PBEsol ΔSCF on r2SCAN+rVV10 geometries run on silanol-terminated SiO2 (α-cristobalite, (101) face) with 4.9 single ≡Si–OH sites per nm², surface O atom (bonded to Si, and to Hf of the adsorbate; 0.3 Å below the adsorbate-free surface's top heavy atom) beside the adsorbed product of the step O-Hf(C5H5)(NMe2)2* + H2O2 → O-Hf(C5H5)(NMe2)(OOH)* + HNMe2 (earlier: HfCp(NMe2)3 binds at O-H and loses NMe2 as HNMe2), at a coverage of 0.61/nm² (remark: its lab check passed, but had no case like this; the product may have lower forms) finished: core-level O 1s binding energy (from the vacuum level of the adsorbate-free surface, calibrated to one measured line) = 536.46 eV, core-level O 1s binding-energy shift (relative to the substrate's own line) = -1.48 eV